formula; symmetry; method; phonon energy at which the cumulative resistivity at 77 K reaches 50% of its total [meV]
tetragonal La2CuSb4; No. 115; PBEsol + SOC; 11
BaSrCuGeSi2; Fmmm; DFT-r2SCAN; 13
tetragonal YSi3; No. 139; DFT-r2SCAN; 15
hexagonal YPt2B; No. 180; DFT-r2SCAN; 9.6